Calculated properties

| Crystal | Symmetry | System | Functional | Result |
|---|---|---|---|---|
| Ba$_2$RuPdZn | Imm2 | same cell size and shape as Ca$_2$RuPdZn | SOGGA11 | density of states within about 0.2 eV of the Fermi energy 0.444 states/eV per atom |
| 1T-PdSe2 | P-3m1 | +2.4% uniaxial strain along [0001], other dimensions held | revTPSS | density of states within about 0.2 eV of the Fermi energy 0.400 states/eV per atom; average band velocity magnitude at E$_F$ 5.182 10⁵ m/s; strain energy 1.672 meV atom⁻¹; applied uniaxial stress (σ > 0 for tension) 1.260 GPa |
| TiCu3 | Fm-3m | - | rSCAN | density of states within about 0.2 eV of the Fermi energy 0.725 states/eV per atom; average band velocity magnitude at E$_F$ 3.442 10⁵ m/s |
| La$_3$RuPb | Pm$\bar{3}$m | - | SCAN | density of states within about 0.2 eV of the Fermi energy 0.532 states/eV per atom |